Calculated properties

compound  symmetry  theory  remark  highest phonon wavenumber at q = 0 (without LO–TO splitting) [cm-1]
HfZrGa₂  I4̄m2  MACE-MPA-0 (machine-learned potential)  without LO-TO splitting  206
SrIrCuZn  R3m  PET-MAD-S 1.6 (machine-learned potential)  without LO-TO splitting  237
HfCoSi  P4/nmm  SevenNet-l3i5 (machine-learned potential)  without LO-TO splitting  395
Sc₃CoZn₂  P4/mmm  r2SCAN  without LO-TO splitting  265
Fe₇Co  I4/mmm  PBEsol  without LO-TO splitting  310
HgPbO₃  R3̄  MACE-MPA-0 (machine-learned potential)  without LO-TO splitting  500
Pd₂InAl  P4/mmm  PET-OMat-S (machine-learned potential)  without LO-TO splitting  266
Nb₄CrN₅  I4/m  r2SCAN  without LO-TO splitting  619
Ti₅C₄O  Immm  MACE-MPA-0 (machine-learned potential)  without LO-TO splitting  662
BaCaSb  P4/nmm  PBEsol  without LO-TO splitting  204
SrCoRuGe2  I-4m2  PBEsol  without LO-TO splitting  305
Sb6SSe3Te5  Cm  SevenNet-0+D3(BJ) (machine-learned potential)  without LO-TO splitting  181
Nb4C2SiGe  P-6m2  PBEsol  without LO-TO splitting  626
CsBeCl₃  C2/m  PBEsol  without LO-TO splitting  624
B3PAsSb  Cm  MACE-MPA-0 (machine-learned potential)  without LO-TO splitting  499
Sr2Cu  Pnma  MACE-MPA-0 (machine-learned potential)  without LO-TO splitting  165